IrMoO5 (Amm2), +1.2% biaxial strain in the (001) plane, indexed on the ordered cell
functional: PBEsol
density of states within about 0.4 eV of the Fermi level: 0.326 states/eV per atom

TiMoTe4 (P-6m2)
functional: rev-vdW-DF2
density of states within about 0.4 eV of the Fermi level: 0.424 states/eV per atom

Rh3Te2 (Cmcm)
functional: revPBE
density of states within about 0.4 eV of the Fermi level: 0.632 states/eV per atom

IrPtPd2Si4 (Pm), neutral O interstitial, 32-atom cell
functional: r²SCAN+rVV10
density of states within about 0.4 eV of the Fermi level: 0.190 states/eV per atom